Compound, Case, Method, Remark, Result
A-type La₂O₃, "diffusion of La-site Mg via La vacancies, path: the lowest for long-range travel within one plane, charge -4", DD-r2SCAN, the pair may not be bound; a rival form or path lies close; not checked against measurements, "ΔVm (> 0 if the migration barrier rises under compression) 4.8 Å3; strain derivative of the migration barrier for biaxial strain in the (001) plane (tensile positive) 122 meV/%; (∂Em/∂ε)_min over orientations, uniaxial stress along [100], tension positive -11 meV/%; maximum strain derivative of the migration barrier over orientations, uniaxial stress along [100] (tensile strain positive) 57 meV/%"
anatase TiO₂ supercell of 8 formula units with 2 Sc substituting for Ti and 2 F for O, "lowest-energy configuration in the search, zero-stress geometry, symmetry C2/m, a ≤ b along the parent anatase axes", r2SCAN+rVV10, this method missed its lab check, "soft-mode frequency along the a axis 76 cm⁻¹; soft-mode wavenumber along b 152 cm⁻¹; soft-mode frequency ωs in the c direction 149 cm⁻¹; fractional soft-mode contribution to ε_ion along a 0.13; soft-mode fraction of the ionic dielectric tensor component ε_ion,bb 0.25; soft-mode share of the c-axis lattice permittivity 0.18"
"TiO₂(101) (anatase, clean surface)", "C atom (in C5HF6O2; bonded to H and 2 C) of reacted hexafluoroacetylacetone (enol) (split into C5HF6O2 (on Ti) and H (on O)), θ = 0.86 nm⁻²", HSE06 ΔSCF on r2SCAN+rVV10 geometries, "its lab check passed, but had no case like this; other products may be lower", "C 1s binding energy (referenced to the vacuum level of the adsorbate-free surface, calibrated to one measured line) 290.31 eV"
polar o-phase (Pca21) ZrO₂ (111) layer between two grounded Pt (111) contacts, "6 cation layers, mismatch taken up by straining the fcc Pt, abrupt interfaces, no domain walls, P = 0 taken at cubic fluorite", LDA on r2SCAN+rVV10 geometries, not checked against measurements, out-of-plane internal field E_int in the film (positive if parallel to the polarization) -0.6 MV/cm
amorphous In-Ga-Zn oxide (In:Ga:Zn = 1:4:1), "In atom (neighbours O at 2.08, 2.14, 2.16 and 2.39 Å; nearest metal Zn at 3.24 Å; 2.04 Å from the defect) with the most spin in its sphere at an O vacancy (charge +1; the missing O was bonded to 1 In, 1 Ga and 1 Zn; nearest metals In at 2.0 Å, Ga at 2.1 Å, Zn at 2.2 Å, Ga at 3.3 Å and Ga at 3.7 Å)", LAK on r2SCAN geometries, not checked against measurements; a learned potential made the glass; the isotropic part lacks core polarization; this form is never the stable one in HSE06, ¹¹⁵In hyperfine tensor average (Axx + Ayy + Azz)/3 4187 MHz; ¹¹⁵In HFCC (smallest-magnitude principal component) 4102 MHz; ¹¹⁵In hyperfine coupling tensor principal component (intermediate in magnitude) 4106 MHz; strongest principal hyperfine coupling to the indium-115 nucleus 4353 MHz
"distorted, bare (100) slab of cubic TaN", "Si atom (bonded to N and 3 C) of intact adsorbed SiMe3(NMe2), θ = 0.65 nm⁻²", PBEsol ΔSCF on r2SCAN+rVV10 geometries, "not checked against measurements; the thin slab distorts; the surface is metastable, as it has a lower form; the slab is probably too thin, so it may be 0.4 eV off; at best metastable, as a reacted form is lower; the hole is probably overscreened in this small cell", "core-level Si 2p3/2 binding-energy shift (relative to Si bonded to N and 3 C in gaseous SiMe3(NMe2), after adding the adsorbate-free surface's work function) -0.11 eV"
an isolated pair of neutral Be and I atoms, "lowest electronic state found, classical scattering by the repulsive part of the potential, by centre-of-mass energy", scalar-relativistic PBE0, not checked against measurements, transport cross-section σtr at E = 100 eV 2.71 Å²; transport cross-section σtr at E = 300 eV 1.43 Å²; transport cross-section σtr at E = 1000 eV 0.626 Å²
surface reaction N₂H₄(ad) → NH₂NH(ad) + H(ad) on ethylbenzene-modified Mo(110) (1.1 molecules nm⁻²), "1.75 nm² cell, PhEt: ethylbenzene", r2SCAN+rVV10//rev-vdW-DF2, the same calculation in rev-vdW-DF2 missed its lab check on clean surfaces' barriers, activation energy (Ea) relative to the adsorbed reactant state 0.50 eV; activation energy of the reverse reaction from the separately adsorbed products 1.90 eV
hydroxylated α-cristobalite SiO₂(101) with 4.9 single silanols per nm², "reaction O-SiMe2(NMe2)* + H → O-SiMe(NMe2)(CH2)* + H2 (hydrogen abstraction by a radical; following O-H* + SiMe2(NMe2)2 → O-SiMe2(NMe2)* + HNMe2; the grafted Si is bonded to one O of the surface), 1.63 nm² surface cell", HSE06-D3(BJ)//r2SCAN+rVV10, not checked against measurements, "binding energy before reaction (negative if bound) -0.05 eV; overall reaction energy, from separated reactants to separated products 0.05 eV; reaction energy excluding product desorption (separated reactants to adsorbed products) -0.04 eV; energy of desorption of the gaseous product 0.09 eV"
the gas-phase dissociation SiHFClI⁻ → SiHFCl + I⁻, -, ωB97M-V//ωB97X-D3(BJ), not checked against measurements, D(0 K) 1.07 eV
"e + CuCl(OH₂) → H₂O + CuCl+ + 2e (dissociative ionization, gas phase)", -, PBE0-D3(BJ)//ωB97X-D3(BJ), not checked against measurements, reaction threshold energy from thermochemistry at 0 K 11.10 eV
amorphous In-Ga-Zn oxide (In:Ga:Zn = 5:1:3), "O atom (neighbours Zn at 2.00 Å (which has 4 O), In at 2.17 Å (6 O), In at 2.17 Å (5 O), In at 2.20 Å (5 O); 2.75 Å from the defect) at an O vacancy (charge +2; the missing O was bonded to 3 In and 1 Zn; nearest metals In at 2.3 Å, In at 2.3 Å, Zn at 2.6 Å, In at 2.6 Å and In at 3.7 Å), 1 eV broadening, energy scale calibrated to ZnO's measured peak", r2SCAN with half a core hole, such values missed their lab check; a learned potential made the glass, rising-edge energy at 0.25 Mb in the O K-edge absorption spectrum 530.84 eV; O K-edge XAS centroid (528–548 eV) 538.62 eV; O K-edge XAS peak position (1st of 3 peaks) 532.7 eV; O K-edge absorption peak energy (2nd of 3 peaks) 537.2 eV; O K-edge absorption peak energy (3rd of 3 peaks) 541.7 eV
"4H-SiC(0001), with one OH on each top Si atom", "reaction Mo(CO)6 → Mo(CO)5* + CO, 0.98 nm² cell, gas at 10 Pa", transition-state theory on HSE06-D3(BJ)//r2SCAN+rVV10, r2SCAN+rVV10 missed its lab check on sticking probabilities; on the hexagonally stacked one of this polytype's two terraces, Arrhenius parameter Ea for the rate constant from the adsorbed state at 250 °C 1.43 eV; log10 of the forward rate constant from the adsorbed state (s⁻¹) at 250 °C -0.5; log10 of the reverse rate constant in s⁻¹ at 250 °C 6.7; decadic logarithm of the reaction probability per incident molecule at 250 °C -13.9
B/Cu(111) adlayer system with atomic B, surface cell area 0.9 nm², r2SCAN+rVV10//rev-vdW-DF2, lies above a mixture of thinner and denser layers in rev-vdW-DF2, "average formation energy per adsorbate at a coverage of 4.4 nm⁻², relative to gas-phase BH₃ and H₂ -0.28 eV; average formation energy per adsorbate at a coverage of 6.7 nm⁻², relative to gas-phase BH₃ and H₂ -0.57 eV; average formation energy per adsorbate at a coverage of 8.9 nm⁻², relative to gas-phase BH₃ and H₂ -0.63 eV; average formation energy per adsorbate at a coverage of 11.1 nm⁻², relative to gas-phase BH₃ and H₂ -0.70 eV; average formation energy per adsorbate at a coverage of 13.3 nm⁻², relative to gas-phase BH₃ and H₂ -0.79 eV; average formation energy per adsorbate at a coverage of 15.5 nm⁻², relative to gas-phase BH₃ and H₂ -0.77 eV"
amorphous oxide with a metal composition of In:Ga:Zn = 1:3:6, "Zn atom (bonded to 4 O at 1.88 to 2.02 Å), quenched structure 4, no defects", LAK on r2SCAN geometries, such values missed their lab check; a learned potential made the glass, ⁶⁷Zn quadrupolar coupling constant C_Q 14.2 MHz
"ZnO(0001) (wurtzite, hydroxylated, 5.6 bridging OH/nm²)", "N atom (in C6H6N; bonded to H and C, and to Zn of the surface) of the adsorbed product of the step OH* + aniline → NHPh* + H2O, θ = 0.92 nm⁻²", r2SCAN+rVV10, the slab has an unscreened polarization field; the product may have lower forms, d_N-H 1.01 Å; d_N-C 1.36 Å; N–Zn(surf) bond length 1.95 Å; vertical distance above the highest heavy atom of the adsorbate-free surface 0.8 Å